Computed values

crystal; system; method; remark; log10 of the rate constant of the reaction from the adsorbed state in s⁻¹ (250 °C)
bare Ru(0001) slab; "reaction EtSH → C2H5S* + H* (by C-H scission; EtSH = ethanethiol), lateral cell area 1.01 nm², under 10 Pa of gas"; transition-state theory on rev-vdW-DF2//r2SCAN+rVV10; "this method missed its lab check on sticking probabilities; a lower path may exist; with estimated vibrations"; 7.7